Compound & Symmetry & System & Theory & Remark & Result \\
\hline
double perovskite MgLa₂GeO₆ & - & - & DFT-HSE06 & - & volume 12 Å³/atom \\
Na₂AgTlF₆ & R3 & -2% biaxial strain in the (11-20) plane & DFT-HSE06 & - & volume 15 Å³/atom \\
In₂Ga₂SnO₈ & C2/m & - & vdW-DF2 & doubtful: it includes the strain energy of another functional's geometry & formation energy -1.7 eV/atom \\
Cu2NCl & P-6m2 & - & DFT-PBEsol & doubtful: it includes the strain energy of another functional's geometry & formation energy 0.5 eV/atom \\
Bi₂RuTiO₆ & R-3m & at 1.5 GPa & MACE-MPA-0+D3(BJ) (machine-learned potential) & - & volume 13 Å³/atom \\
Mg₆GeO₈ & Fm-3m & - & rigid-ion Morse (force field) & - & lowest optical phonon at the zone centre (negative if imaginary) 166.5 cm⁻¹ \\
C & R-3m & +0.5% uniaxial strain along [0001] & rVV10 & - & energy relative to the unstrained cell 0.030 meV/atom; uniaxial stress, positive in tension 0.206 GPa \\
La₂SnBr₂ & P-3m1 & - & rev-vdW-DF2 & - & shear modulus (Hill average) 13.45 GPa; Young's modulus (Hill average) 34.07 GPa; elastic constant C11 58.43 GPa; elastic constant C12 23.15 GPa; elastic constant C13 18.16 GPa \\
KUF₆ & R-3 & - & DFT-PBEsol & - & volume 16 Å³/atom \\
V₃Fe₄Ga & Pmmm & - & DFT-PBEsol & - & formation energy -0.2 eV/atom \\
Nb₄Ni & Fmmm & - & SOGGA & - & volume 16 Å³/atom \\
ordered Bi₂S₁.₅Te₁.₅ & Cm & +3% biaxial strain in the (0001) plane, other dimensions held & r²SCAN+D3(BJ) & - & hole mass (harmonic mean over directions) 0.882 m_e; energy relative to the unstrained cell 16.67 meV/atom; mean in-plane stress, positive in tension 2.801 GPa \\
WCu₄ & R-3m & - & DFT-PBEsol & - & elastic constant C33 307.8 GPa; elastic constant C44 63.72 GPa; Poisson's ratio (Hill average) 0.429; longitudinal speed of sound in a polycrystal 4.397 km/s; transverse speed of sound in a polycrystal 1.550 km/s; elastic Debye temperature 225.7 K \\
V₅Se₄ & I4/m & - & MVS & - & density of states within about 0.2 eV of the Fermi level 0.738 states/eV per atom \\
C₅H₈Cl₈V₂O₅ & P2₁/c & - & DD-r²SCANH & - & theoretical smallest direct gap 2.974 eV \\
Ba4SnBr10 & I4/m & - & PET-OMat-S (machine-learned potential) & - & formation energy -2.1 eV/atom \\